DFT results

Al(001)/P4mm-KNbO3(001)/Al(001) junction in short circuit, 16 cation planes thick, ending in NbO2 below and KO above, fcc Al strained to fit the film, abrupt single-domain model, polarized away from the top interface, at the interface that the polarization points toward by r2SCAN+rVV10 (remark: not checked against measurements; an electrode reconstructed) => distance from the film's outermost cations to the electrode's first plane 2.05 Å, buckling of the electrode's first plane 0.00 Å, Bader charge of the nearer half of the electrode 5.62 e/nm², mean Bader charge of the film's outermost O -1.41 e, greatest height of the film's O beyond its outermost cations 0.06 Å